formula  symmetry  system  theory  remark  result
Ga3Al2N5  Cm, monoclinic  V_{Ga}[0] (site 1 of 3), 30-atom supercell, referenced to the pure elements  r2SCAN  doubtful: it includes the strain energy of another functional's geometry  formation energy E_f 7.37 eV
In2PSb  P3m1  neutral P vacancy, 36-atom cell  PBE  -  average outward displacement of the defect's nearest neighbors -0.319 Å; max. displacement of host atoms 1.313 Å
CuAlAsI  R3m  sheet, 2 layers  PBE+D3(BJ)  -  DOS near EF (about ±0.2 eV) 0.357 states/eV per atom
KI  Immm, orthorhombic  Se_{I}, -2.25% (110) epitaxial strain, dopant fraction 1/16  SevenNet-l3i5 (machine-learned potential)  -  energy of substitution 1.85 eV
ZrTiS4  P-3m1, trigonal  V_{Ti}[0], supercell size: 24 atoms  vdW-DF-C09  doubtful: the moment doesn't fit the electron count, so bands are partly filled on this k-mesh  total magnetic moment per cell 0.988 μB; maximum local spin moment 0.162 μB
Sr2HfTiO6  P4/mmm, tetragonal  -  WC  doubtful: it includes the strain energy of another functional's geometry  formation energy -3.45 eV/atom
Zn2SSe  R3m  (11-20) surface, 7.8 Å film  HSE06  -  calculated minimum direct band gap 3.347 eV
Hf4NbC5(110) slab  I4/mmm, tetragonal  6.9-Å-thick slab  PET-OMat-S (machine-learned potential)  -  surface energy 1.63 J/m2